DFT results

r²SCAN+rVV10 predicts that C10H10CdCl4N2 (C2/c) has an effective mass m_n* for electrons 19° away from the c axis of 7.8 m_0, an electron eff. mass (19° off the (100) normal) of 20 m_0 and a m_e* along b of 22 m_0.